DFT results

With r²SCAN, we obtain for a Zn atom (bonded to 4 O at 1.91 to 2.13 Å) in amorphous InGaZnO4 (defect-free, quenched sample 4) (remark: such values missed their lab check; a learned potential made the glass) a ⁶⁷Zn quadrupole coupling constant (C_Q) of -22.9 MHz and an asymmetry ηQ of the quadrupole coupling tensor of 0.42.